Calculated properties

Ga2Au3CuCa4 (Cm, monoclinic) by r²SCAN → avg. distance from Cu to its 10 NNs 2.939 Å, avg. distance from Au to its 10 NNs 2.979 Å